Computed values

Crystal, Symmetry, System, Method, Remark, Result
TiAl3, -, "(111) film, about 11 Å thick, with Co for the outermost Al", r2SCAN meta-GGA, -, density of states within about 0.2 eV of the Fermi level 0.737 states/eV per atom
trigonal Co3Fe2Ge, P-3m1, "(10-10) surface plane, film 10.3 angstroms in thickness", PET-OMat-S (machine-learned potential), -, surface energy 2.23 J/m²
orthorhombic Pt5W, Cmmm, "(010) surface plane, film 5.9 angstroms in thickness", DFT (PBEsol), -, work function 5.28 eV
tetragonal Zn3Cu2Ni, P4/mmm, -, PET-OMat-S (machine-learned potential), -, volume 12.6 Å³ per atom
tetragonal RhIr2, P4/mmm, "(110) surface plane, film 7.6 angstroms in thickness", HSE06 hybrid DFT, doubtful: it includes the strain energy of another functional's geometry, surface energy 3.29 J/m²
hexagonal In2Pt3, P6_3/mmc, "substitutional Sr on the In site (SrIn) (site 1 of 3), 1 out of 16", r2SCAN meta-GGA, doubtful, substitution energy 0.28 eV
monoclinic ordered SnS1.6Se0.4, C2/m, "ultrathin sheet, 1L nanosheet", r2SCAN+D3(BJ)-ATM, doubtful, mean electron mass 0.42 electron masses
trigonal MoVTa2C2, P3m1, "neutral Mo self-interstitial (Mo(i)), 24-atom supercell", MS0, -, density of states within about 0.4 eV of the Fermi level 0.437 states/eV per atom
Sr2IrGe, R3m, -, r2SCAN meta-GGA, -, lattice constant a 4.289 Å; lattice constant c 24.92 Å
hexagonal AlBa2, P-62m, -, r2SCAN meta-GGA, -, lattice constant a 8.971 Å; lattice constant c 5.657 Å
BaVF6, R-3m, -, MACE-MPA-0+D3(BJ) (machine-learned potential), -, lowest optical phonon at the zone centre (negative if imaginary) 24.42 cm⁻¹
monoclinic ordered SnS1.75Te0.25, Pm, "substitutional In on the Sn site (InSn) (site 2 of 4), In doping level: 12.5%", r2SCAN+D3(BJ), -, lattice constant a 6.477 Å; lattice constant b 3.672 Å; lattice constant c 11.99 Å; mean distance from the doped site to its 6 nearest neighbours 2.621 Å; change in volume per atom -2.270 %
rhombohedral Ba4N2HBr, R-3m, "(11-20) surface plane, film 8.0 angstroms in thickness", HSE06 hybrid DFT, -, theoretical smallest direct gap 1.617 eV
trigonal SnAl2Sr3O9, P-3m1, "substitutional Si on the Al site (SiAl), Si doping level: 16.7%", r2SCAN meta-GGA, -, lattice constant a 5.472 Å; lattice constant c 6.720 Å; mean distance from the doped site to its 6 nearest neighbours 1.801 Å; change in volume per atom -1.146 %
Al2MgSe4, -, "substitutional In on the Al site (InAl) in a sheet, 1 out of 8", DFT-LDA, -, electron affinity 4.26 eV
tetragonal InAu5Y4, P4/mmm, "(110) surface plane, film 5.0 angstroms in thickness", HSE06 hybrid DFT, -, theoretical band gap 0.00 eV
monoclinic MoTa3As4P4, Cm, "substitutional Nb on the Ta site (NbTa) (next to 5 As, 3 P and 3 Ta), 1 out of 9", r2SCAN meta-GGA, -, lattice constant a 9.069 Å; lattice constant b 3.362 Å; lattice constant c 13.30 Å; mean distance from the doped site to its 11 nearest neighbours 2.816 Å; change in volume per atom 0.042 %
monoclinic Ga6N5As, Cm, "neutral Ga vacancy (VGa) (site 5 of 6), 24-atom supercell", r2SCAN meta-GGA, doubtful: a label or description may not fit the structure that was computed, mean outward shift of the defect site's first shell of neighbours 0.092 Å
monoclinic SnMgSi2O6, C2/c, "(001) surface plane, film 10.3 angstroms in thickness", DFT-LDA, doubtful: it includes the strain energy of another functional's geometry, surface energy 0.93 J/m²
cubic InZr7, Fm-3m, "neutral Zr self-interstitial (Zr(i)), 32-atom supercell, In-rich conditions", DFT (PBEsol), -, defect formation energy 3.05 eV
Ge2BiSb3Te8, Cm, "neutral Te vacancy (site 4 of 8), 42-atom cell, from the pure elements", DFT-LDA, doubtful: it includes the strain energy of another functional's geometry, defect formation energy 1.87 eV
tetragonal NiPt2Fe6Mn, P4mm, -, HSE06 hybrid DFT, -, density of states within about 0.4 eV of the Fermi level 0.424 states/eV per atom; spin polarisation near the Fermi level -46.71 %; largest spin moment on one atom 3.968 μB
trigonal Ni5MgTe6, P-31m, -, r2SCAN meta-GGA, -, energy of formation -0.18 eV per atom
hexagonal Sn3AuNa2, P6_3/mmc, "neutral Sn antisite on the Au site (SnAu), 24-atom cell, μ_i = μ_i(pure element)", PET-OMAD-S (machine-learned potential), -, defect formation energy 0.85 eV
monoclinic Mn2PbI6, C2/m, -, SevenNet-l3i5+D3(BJ) (machine-learned potential), without LO-TO splitting, top optical phonon 167 cm⁻¹
tetragonal Zn2PdY3, P4/mmm, "(110) surface plane, film 5.0 angstroms in thickness", HSE06 hybrid DFT, -, density of states within about 0.2 eV of the Fermi level 0.934 states/eV per atom
orthorhombic P2S3, Pmn2_1, "ultrathin sheet, 3-layer-thick film", DFT-LDA, -, ionization potential 6.06 eV
hexagonal Ga5Ba5Si, P-6m2, "neutral Si self-interstitial (Si(i)), 33-atom cell, μ_i = μ_i(pure element)", AM05, doubtful: it includes the strain energy of another functional's geometry, defect formation energy 0.22 eV
tetragonal InAu12Mg3, P4/mmm, -, optB88-vdW, -, density of states within about 0.4 eV of the Fermi level 0.312 states/eV per atom
monoclinic PdV5, C2/m, -, HSE06 hybrid DFT, doubtful: it includes the strain energy of another functional's geometry, energy of formation -0.17 eV per atom
ScAuZnIn, F-43m, "(110) surface, 4.7 Å film", PET-OMat-S (machine-learned potential), -, surface energy 0.79 J/m²
hexagonal Al3Ga2Ba3, P6_3/mmc, -, HSE06 hybrid DFT, -, density of states within about 0.4 eV of the Fermi level 0.340 states/eV per atom